First-principles data

Within r²SCAN, Ca2ZnGe (Fm-3m) is found to have a net magnetization of 0.00 μ_B/atom. Within r²SCAN, CsCuCl₂ (Cmcm, orthorhombic) is found to have a net magnetization of 0.00 μ_B/atom. Within GGA-PBE, V₂BO₄ (Fd3̄m, cubic) is found to have a net magnetization of 0.00 μ_B/atom. Within r2SCAN+rVV10, TiTa4MoSn2 (P-4m2) is found to have a net magnetization of 0.00 μ_B/atom. Li₇Ir₃Ga₂ (P3̄m1, trigonal) was studied in r²SCAN, where its net magnetization equals 0.00 μ_B/atom. Within r2SCAN+rVV10, GdLuCu2Se4 (Pc) is found to have a net magnetization of 0.00 μ_B/atom. rock-salt magnesium sulfide was studied in r2SCANh, where its net magnetization equals 0.00 μ_B/atom. Tl₂BaTe₂ (R3̄m, rhombohedral) was studied in r2SCAN+rVV10, where its net magnetization equals 0.00 μ_B/atom.